DFT results

- bare Mo(110) versus hydroxylated monoclinic ZrO2(-111), with 4.5 bridging OH per nm², initial uptake of tricarbonyl(cycloheptatriene)molybdenum with no inhibitor, precursor at 10 Pa: transition-state theory on optB88-vdW//r2SCAN+rVV10 (no better than guessing on published processes) (remark: r2SCAN+rVV10 missed its lab check on sticking probabilities; first steps on ideal surfaces, not a film's selectivity; the limits are for a further step that takes 1 s or no time; this approach missed its lab check on selectivity; uptake on Mo(110) may be too high) lower limit of the common logarithm of the Mo(110)-to-ZrO2 uptake-rate ratio at 150 °C 0.5, lower limit of the common logarithm of the Mo(110)-to-ZrO2 uptake-rate ratio at 250 °C 1.5, lower limit of the common logarithm of the Mo(110)-to-ZrO2 uptake-rate ratio at 350 °C 2.3, upper bound on log10 of the uptake-rate ratio, Mo(110) to ZrO2, at 150 °C 10.2, upper bound on log10 of the uptake-rate ratio, Mo(110) to ZrO2, at 250 °C 11.8, upper bound on log10 of the uptake-rate ratio, Mo(110) to ZrO2, at 350 °C 12.8